Calculated properties

formula & space group & system & theory & result \\
\hline
tetragonal AlAg$_2$BS$_4$ & #82 & N interstitial & r²SCAN, against HSE06's band edges & defect donor level below the conduction band edge 2.65 eV; acceptor ionisation energy (E$_A$ − E$_V$) 1.65 eV; deepest defect level measured from the nearest band edge 1.58 eV \\
monoclinic CdMg$_2$Te$_3$ & #9 & - & r²SCAN+rVV10 & volumetric mass density 4.45 g/cc; decomposition energy ΔE$_d$ (compound minus competing phases) 2 meV per atom; energy of cohesion 2.92 eV per atom \\